First-principles data

With LAK on r2SCAN geometries, we obtain for an In atom (bonded to 6 O; 3.84 Å from the defect) at interstitial H (charge -1; as a hydroxyl; nearest metals In at 2.6 Å, In at 2.8 Å, In at 2.8 Å, In at 2.8 Å and Ga at 2.8 Å) in amorphous In-Ga oxide (In:Ga = 2:1) (remark: such values missed their lab check, which had only other elements; a learned potential made the glass; metals trap two of the electrons, and in HSE06 such forms are almost never as stable as charge +1; includes a lasting rearrangement of the glass) a ¹¹⁵In quadrupolar coupling constant C_Q of -282 MHz.

With HSE06 on r2SCAN geometries, we obtain for an In atom (bonded to 5 O; to 6 O without the defect; 2.57 Å from the defect) at interstitial H (charge -1; as a hydroxyl; nearest metals In at 2.6 Å, In at 2.7 Å, In at 2.7 Å, In at 3.0 Å and In at 3.1 Å) in amorphous indium gallium zinc oxide with an atomic ratio of In:Ga:Zn = 4:1:1 (remark: such values missed their lab check, which had only other elements; a learned potential made the glass; it may ionize in a larger cell; metals trap two of the electrons, and in HSE06 such forms are almost never as stable as charge +1) a ¹¹⁵In quadrupolar coupling constant C_Q of 248 MHz.

With LAK on r2SCAN geometries, we obtain for an In atom (bonded to 6 O; 3.23 Å from the defect) at an O vacancy holding two H (charge 0; as two H on metals; the missing O was bonded to 4 In; nearest metals In at 2.2 Å, In at 2.2 Å, In at 2.2 Å, In at 2.4 Å and In at 3.7 Å) in amorphous In-Ga oxide (In:Ga = 3:1) (remark: such values missed their lab check, which had only other elements; a learned potential made the glass) a ¹¹⁵In quadrupolar coupling constant C_Q of -191 MHz.

Calculations on an In atom (bonded to 6 O at 2.11 to 2.49 Å) in amorphous indium gallium zinc oxide with an atomic ratio of In:Ga:Zn = 5:1:3 (defect-free, melt-quenched sample 5) with HSE06 on r2SCAN geometries (remark: such values missed their lab check, which had only other elements; a learned potential made the glass) yield a ¹¹⁵In quadrupolar coupling constant C_Q of 341 MHz.

Calculations on an In atom (bonded to 6 O; 3.89 Å from the defect) at interstitial H (charge -1; as H on metal; nearest metals In at 1.9 Å, In at 2.0 Å, Zn at 2.7 Å, In at 3.2 Å and In at 3.4 Å) in non-crystalline In-Zn oxide of metal composition In:Zn = 5:1 with LAK on r2SCAN geometries (remark: such values missed their lab check, which had only other elements; a learned potential made the glass; usually not the lowest form at this charge) yield a ¹¹⁵In quadrupolar coupling constant C_Q of 201 MHz.

Calculations on an In atom (bonded to 6 O; to 5 O without the defect; 3.65 Å from the defect) at an O vacancy with one H 2.1 Å away (charge -1; as H on metal; the missing O was bonded to 3 Ga; the metals nearest to the vacant site are Ga at 1.7 Å, In at 1.7 Å, Ga at 2.7 Å, Ga at 3.3 Å and Ga at 3.4 Å) in non-crystalline In-Ga oxide of metal composition In:Ga = 1:1 with HSE06 on r2SCAN geometries (remark: such values missed their lab check, which had only other elements; a learned potential made the glass; metals trap two of the electrons, and in HSE06 such forms are almost never as stable as charge +1; includes a lasting rearrangement of the glass) yield a ¹¹⁵In quadrupolar coupling constant C_Q of 163 MHz.

Calculations on an In atom (bonded to 5 O; 2.19 Å from the defect) at an O vacancy holding one H (charge -1; as H on metal; the missing O was bonded to 3 In and 1 Ga; nearest metals Ga at 1.8 Å, In at 2.2 Å, In at 2.4 Å, In at 2.7 Å and Ga at 2.8 Å) in non-crystalline In-Ga oxide of metal composition In:Ga = 1:2 with HSE06 on r2SCAN geometries (remark: such values missed their lab check, which had only other elements; a learned potential made the glass; metals trap two of the electrons, and in HSE06 such forms are almost never as stable as charge +1; includes a lasting rearrangement of the glass) yield a ¹¹⁵In quadrupolar coupling constant C_Q of 59 MHz.

Calculations on an In atom (bonded to 6 O; 3.97 Å from the defect) at an O vacancy holding one H (charge +1; as H on metal; the missing O was bonded to 1 In and 3 Zn; nearest metals Zn at 1.9 Å, Zn at 2.0 Å, In at 2.3 Å, Zn at 2.6 Å and Zn at 3.4 Å) in non-crystalline In-Zn oxide of metal composition In:Zn = 1:2 with HSE06 on r2SCAN geometries (remark: such values missed their lab check, which had only other elements; a learned potential made the glass) yield a ¹¹⁵In quadrupolar coupling constant C_Q of -132 MHz.

With r2SCAN, we obtain for an In atom (bonded to 6 O at 2.12 to 2.31 Å) (the lower in coupling of 2 such) in glassy In2O3 (defect-free, melt-quenched sample 6) (remark: such values missed their lab check, which had only other elements; a learned potential made the glass) a ¹¹⁵In quadrupolar coupling constant C_Q of -157 MHz and a η (EFG) of 0.56.

Calculations on an In atom (bonded to 6 O; 2.63 Å from the defect) at interstitial H (charge -1; as a hydroxyl; nearest metals Zn at 2.2 Å, In at 2.4 Å, In at 2.6 Å, Zn at 2.7 Å and Zn at 2.8 Å) in amorphous indium gallium zinc oxide with an atomic ratio of In:Ga:Zn = 2:1:3 with HSE06 on r2SCAN geometries (remark: such values missed their lab check, which had only other elements; a learned potential made the glass; it may ionize in a larger cell; metals trap two of the electrons, and in HSE06 such forms are almost never as stable as charge +1) yield a ¹¹⁵In quadrupolar coupling constant C_Q of -228 MHz.

With HSE06 on r2SCAN geometries, we obtain for an In atom (bonded to 6 O at 2.10 to 2.34 Å) in amorphous indium gallium zinc oxide with an atomic ratio of In:Ga:Zn = 3:2:1 (defect-free, melt-quenched sample 5) (remark: such values missed their lab check, which had only other elements; a learned potential made the glass) a ¹¹⁵In quadrupolar coupling constant C_Q of 216 MHz.

With HSE06 on r2SCAN geometries, we obtain for an In atom (bonded to 4 O and 1 H; to 5 O without the defect; 2.20 Å from the defect) at an O vacancy holding one H (charge -1; as H on metal; the missing O was bonded to 2 In and 2 Zn; nearest metals Zn at 1.7 Å, In at 2.2 Å, Zn at 2.3 Å, In at 2.6 Å and Zn at 3.7 Å) in amorphous In-Ga-Zn oxide (In:Ga:Zn = 3:1:1) (remark: such values missed their lab check, which had only other elements; a learned potential made the glass; it may ionize in a larger cell; metals trap two of the electrons, and in HSE06 such forms are almost never as stable as charge +1) a ¹¹⁵In quadrupolar coupling constant C_Q of 291 MHz.

Calculations on an In atom (bonded to 5 O and 1 H; to 6 O without the defect; 1.97 Å from the defect) at an O vacancy holding one H (charge +1; as H on metal; the missing O was bonded to 3 In and 1 Zn; nearest metals Zn at 2.0 Å, In at 2.1 Å, In at 2.2 Å, In at 2.8 Å and In at 3.5 Å) in non-crystalline In-Zn oxide of metal composition In:Zn = 2:1 with HSE06 on r2SCAN geometries (remark: such values missed their lab check, which had only other elements; a learned potential made the glass) yield a ¹¹⁵In quadrupolar coupling constant C_Q of 75 MHz.

With r2SCAN, we obtain for an In atom (bonded to 5 O at 2.05 to 2.24 Å) in amorphous indium gallium zinc oxide with an atomic ratio of In:Ga:Zn = 10:1:1 (defect-free, melt-quenched sample 6) (remark: such values missed their lab check, which had only other elements; a learned potential made the glass) a ¹¹⁵In quadrupolar coupling constant C_Q of -134 MHz and a η (EFG) of 0.79.

With HSE06 on r2SCAN geometries, we obtain for an In atom (bonded to 6 O; 2.67 Å from the defect) at interstitial H (charge +1; as a hydroxyl; nearest metals In at 2.4 Å, Zn at 2.5 Å, In at 2.6 Å, In at 2.7 Å and In at 3.0 Å) in amorphous indium gallium zinc oxide with an atomic ratio of In:Ga:Zn = 5:1:6 (remark: such values missed their lab check, which had only other elements; a learned potential made the glass) a ¹¹⁵In quadrupolar coupling constant C_Q of 250 MHz.

With HSE06 on r2SCAN geometries, we obtain for an In atom (neighbours O at 2.08, 2.10, 2.18 and 2.20 Å; H at 1.76 Å; nearest metal Ga at 2.98 Å; 1.76 Å from the defect) at interstitial H (charge -1; as H on metal; nearest metals In at 1.8 Å, Ga at 2.5 Å, Ga at 2.7 Å, Ga at 2.9 Å and Ga at 3.0 Å) in non-crystalline In-Ga oxide of metal composition In:Ga = 1:5 (remark: such values missed their lab check, which had only other elements; a learned potential made the glass; usually not the lowest form at this charge; the sign means little, as η is near 1) a ¹¹⁵In quadrupolar coupling constant C_Q of 428 MHz and a η (EFG) of 0.98.

With HSE06 on r2SCAN geometries, we obtain for an In atom (bonded to 5 O; 3.24 Å from the defect) at interstitial H (charge -1; as H on metal; nearest metals In at 1.7 Å, Ga at 2.5 Å, Ga at 3.1 Å, Ga at 3.1 Å and In at 3.2 Å) in amorphous indium gallium zinc oxide with an atomic ratio of In:Ga:Zn = 1:2:1 (remark: such values missed their lab check, which had only other elements; a learned potential made the glass; usually not the lowest form at this charge) a ¹¹⁵In quadrupolar coupling constant C_Q of -166 MHz.

With r2SCAN, we obtain for an In atom (bonded to 4 O and 1 H; to 5 O without the defect; 1.93 Å from the defect) at an O vacancy holding two H (charge +2; as one H on metal and a hydroxyl; the missing O was bonded to 1 In and 2 Ga; nearest metals Ga at 1.9 Å, In at 1.9 Å, Ga at 3.1 Å, Ga at 3.2 Å and Ga at 3.6 Å) in amorphous indium gallium zinc oxide with an atomic ratio of In:Ga:Zn = 2:3:1 (remark: such values missed their lab check, which had only other elements; a learned potential made the glass; includes a lasting rearrangement of the glass) a ¹¹⁵In quadrupolar coupling constant C_Q of 220 MHz and a η (EFG) of 0.51.

With HSE06 on r2SCAN geometries, we obtain for an In atom (bonded to 5 O at 2.03 to 2.18 Å) in non-crystalline In-Zn oxide of metal composition In:Zn = 1:1 (defect-free, melt-quenched sample 5) (remark: such values missed their lab check, which had only other elements; a learned potential made the glass) a ¹¹⁵In quadrupolar coupling constant C_Q of -166 MHz.

With r2SCAN, we obtain for an In atom (bonded to 6 O at 2.11 to 2.48 Å) in amorphous indium gallium zinc oxide with an atomic ratio of In:Ga:Zn = 1:4:1 (defect-free, melt-quenched sample 7) (remark: such values missed their lab check, which had only other elements; a learned potential made the glass) a ¹¹⁵In quadrupolar coupling constant C_Q of 203 MHz and a η (EFG) of 0.23.